Computed values

N12 predicts that BaSrTi2O6 (space group R3m) has a Voigt–Reuss–Hill shear modulus of 55.26 GPa, an E_Hill of 144.4 GPa, a C11 of 270.1 GPa, a C12 of 83.09 GPa, a C13 of 45.54 GPa and a C33 of 241.2 GPa.